Computed values

rev-vdW-DF2 gives a (100) film of GeTe (roughly 12 Å in thickness, outermost Ge sites occupied by Cd) a nearest-neighbor distance averaged over all atoms of 2.892 Å, a height difference Δz between the highest and lowest atoms of 9.441 Å and a minimum distance d_min from a substitution site to any atom in the rest of the slab of 2.894 Å.

DFT (PBEsol) gives a sheet of Cr4SO3Br4 a nearest-neighbor distance averaged over all atoms of 2.175 Å, a height difference Δz between the highest and lowest atoms of 5.473 Å, an a of 6.614 Å, a b of 8.139 Å, a mean S–neighbor distance (4 nearest neighbors) of 2.251 Å and a mean O–neighbor distance (4 nearest neighbors) of 2.048 Å.

DFT (PBEsol) predicts that a K2HgO2(110) slab (I4/mmm) (8.3 Å thick film) has a nearest-neighbor distance averaged over all atoms of 2.230 Å, a film thickness measured between the outermost atomic centers of 5.483 Å and a minimum nearest-neighbour distance of 1.981 Å.

DFT (PBE) predicts that an AgCuNiSn(110) slab (F-43m) (6.7 Å thick film) has a nearest-neighbor distance averaged over all atoms of 2.649 Å, a film thickness measured between the outermost atomic centers of 4.768 Å and a minimum nearest-neighbour distance of 2.572 Å.

DFT (PBEsol) predicts that a SrMgO2(001) slab (Pnma) (10.8 Å thick film) has a nearest-neighbor distance averaged over all atoms of 2.089 Å, a film thickness measured between the outermost atomic centers of 9.632 Å and a minimum nearest-neighbour distance of 1.874 Å.

DFT (PBEsol) predicts that the (010) surface of W3Mo (P21/m) (8.9 Å film) has a nearest-neighbor distance averaged over all atoms of 2.664 Å, a film thickness measured between the outermost atomic centers of 6.552 Å and a minimum nearest-neighbour distance of 2.660 Å.

DFT (PBEsol) predicts that an InCu3O2(0001) slab (R-3m) (13.0 Å thick film) has a nearest-neighbor distance averaged over all atoms of 1.926 Å, a film thickness measured between the outermost atomic centers of 10.55 Å and a minimum nearest-neighbour distance of 1.815 Å.

DFT (PBE) predicts that a GaAlSb2(010) slab (Pmc21) (15.2 Å thick film) has a nearest-neighbor distance averaged over all atoms of 2.673 Å, a film thickness measured between the outermost atomic centers of 13.23 Å and a minimum nearest-neighbour distance of 2.617 Å.

DFT (PBEsol) predicts that the (11-20) surface plane of merenskyite (PdTe2) (6.1 Å thick film) has a nearest-neighbor distance averaged over all atoms of 2.621 Å, a film thickness measured between the outermost atomic centers of 3.831 Å and a minimum nearest-neighbour distance of 2.593 Å.

DFT (r2SCAN) gives a CaPtGa(010) slab (Pnma) (4.4 Å thick film) a nearest-neighbor distance averaged over all atoms of 2.572 Å, a film thickness measured between the outermost atomic centers of 2.572 Å and a minimum nearest-neighbour distance of 2.412 Å.

DFT (PBEsol) gives a CoNiSi2(001) slab (P21) (4.4 Å thick film) a nearest-neighbor distance averaged over all atoms of 2.266 Å, a film thickness measured between the outermost atomic centers of 2.812 Å and a minimum nearest-neighbour distance of 2.246 Å.

DFT (PBE) gives a WC-type NbN(11-20) slab (4.4 Å thick film) a nearest-neighbor distance averaged over all atoms of 2.115 Å, a film thickness measured between the outermost atomic centers of 2.779 Å and a minimum nearest-neighbour distance of 2.069 Å.

DFT (PBE) predicts that a HfN(10-10) slab (P63/mmc) (5.5 Å thick film) has a nearest-neighbor distance averaged over all atoms of 2.182 Å, a film thickness measured between the outermost atomic centers of 4.018 Å and a minimum nearest-neighbour distance of 2.162 Å.

DFT (PBEsol) predicts that a TiSi(100) slab (Cmmm) (10.8 Å thick film) has a nearest-neighbor distance averaged over all atoms of 2.609 Å, a film thickness measured between the outermost atomic centers of 9.090 Å and a minimum nearest-neighbour distance of 2.585 Å.

DFT (PBEsol) gives a Heusler Co2NiGe(110) slab (Fm-3m) (5.9 Å thick film) a nearest-neighbor distance averaged over all atoms of 2.386 Å, a film thickness measured between the outermost atomic centers of 4.163 Å and a minimum nearest-neighbour distance of 2.349 Å.

PBE+D3(BJ) gives a sheet of Ga2TeSe (Cm) (1 layer) a nearest-neighbor distance averaged over all atoms of 2.507 Å, a height difference Δz between the highest and lowest atoms of 5.354 Å, an a of 3.946 Å and a b of 22.91 Å.

DFT (PBE) gives an In3Ga2As5(100) slab (I-4m2) (8.5 Å thick film) a nearest-neighbor distance averaged over all atoms of 2.569 Å, a film thickness measured between the outermost atomic centers of 7.163 Å and a minimum nearest-neighbour distance of 2.461 Å.

DFT (PBE) predicts that a wurtzite AlAs(10-10) slab (3.5 Å thick film) has a nearest-neighbor distance averaged over all atoms of 2.422 Å, a film thickness measured between the outermost atomic centers of 1.757 Å and a minimum nearest-neighbour distance of 2.422 Å.

DFT (PBEsol) gives a TiCrC2(11-20) slab (R-3m) (4.4 Å thick film) (remark: doubtful) a nearest-neighbor distance averaged over all atoms of 1.968 Å, a film thickness measured between the outermost atomic centers of 3.041 Å and a minimum nearest-neighbour distance of 1.908 Å.

DFT (PBEsol) predicts that a RuCuAl4(101) slab (P4/mmm) (10.0 Å thick film) has a nearest-neighbor distance averaged over all atoms of 2.466 Å, a film thickness measured between the outermost atomic centers of 7.981 Å and a minimum nearest-neighbour distance of 2.417 Å.

DFT (PBE) gives the (11-20) surface of InGaPSb (R3m) (8.6 Å film) a nearest-neighbor distance averaged over all atoms of 2.533 Å, a film thickness measured between the outermost atomic centers of 7.738 Å and a minimum nearest-neighbour distance of 2.398 Å.

DFT (PBE) gives a B1 YN(110) slab (10.4 Å thick film) a nearest-neighbor distance averaged over all atoms of 2.282 Å, a film thickness measured between the outermost atomic centers of 8.460 Å and a minimum nearest-neighbour distance of 2.250 Å.

DFT (PBE) predicts that a sheet of Zr2Ti2Te7Se has a nearest-neighbor distance averaged over all atoms of 2.742 Å, a height difference Δz between the highest and lowest atoms of 3.623 Å, an a of 7.713 Å, a b of 13.32 Å, a mean Se–neighbor distance (3 nearest neighbors) of 2.600 Å and a mean Te–neighbor distance (3 nearest neighbors) of 2.859 Å.

DFT (PBEsol) predicts that a half-Heusler TiNiSn(110) slab (6.2 Å thick film) has a nearest-neighbor distance averaged over all atoms of 2.484 Å, a film thickness measured between the outermost atomic centers of 4.441 Å and a minimum nearest-neighbour distance of 2.400 Å.

DFT (PBEsol) gives a Ga3AlIn2N6(10-10) slab (P31m) (14.8 Å thick film) a nearest-neighbor distance averaged over all atoms of 1.936 Å, a film thickness measured between the outermost atomic centers of 13.10 Å and a minimum nearest-neighbour distance of 1.845 Å.

DFT (PBEsol) predicts that a Sb4Se3Te3(010) slab (C2/m) (4.1 Å thick film) has a nearest-neighbor distance averaged over all atoms of 2.641 Å, a film thickness measured between the outermost atomic centers of 3.990 Å and a minimum nearest-neighbour distance of 2.545 Å.

DFT (PBE) gives a GdEuO2(11-20) slab (R3m) (3.8 Å thick film) a nearest-neighbor distance averaged over all atoms of 2.241 Å, a film thickness measured between the outermost atomic centers of 2.133 Å and a minimum nearest-neighbour distance of 2.194 Å.

DFT (PBE) gives a CdZnSe2(11-20) slab (P3m1) (6.3 Å thick film) a nearest-neighbor distance averaged over all atoms of 2.488 Å, a film thickness measured between the outermost atomic centers of 4.690 Å and a minimum nearest-neighbour distance of 2.406 Å.

rVV10 gives a sheet of GaAsP2Se6 (R3) (4 layers) a nearest-neighbor distance averaged over all atoms of 2.386 Å, a height difference Δz between the highest and lowest atoms of 23.59 Å and an average spacing between neighboring layers of 6.660 Å.

DFT (PBE) predicts that a RuCu2(001) slab (I4/mmm) (5.8 Å thick film) has a nearest-neighbor distance averaged over all atoms of 2.563 Å, a film thickness measured between the outermost atomic centers of 3.839 Å and a minimum nearest-neighbour distance of 2.563 Å.

DFT (PBE) gives a fergusonite YNbO4(010) slab (11.1 Å thick film) a nearest-neighbor distance averaged over all atoms of 1.938 Å, a film thickness measured between the outermost atomic centers of 10.24 Å and a minimum nearest-neighbour distance of 1.846 Å.

DFT (PBEsol) gives a BaZrPI(11-20) slab (R3m) (6.1 Å thick film) a nearest-neighbor distance averaged over all atoms of 2.773 Å, a film thickness measured between the outermost atomic centers of 4.751 Å and a minimum nearest-neighbour distance of 2.496 Å.